Computed values

Within PBE, Al2AsP (space group P3m1) ((10-10)-plane biaxial strain: -1.5%) is found to have a mean atomic volume of 21.7 Å3/atom.
Within SevenNet-l3i5 (machine-learned potential), AlGa2P3 (space group I-4m2) ((001)-plane biaxial strain: +1%) is found to have a mean atomic volume of 21.0 Å3/atom.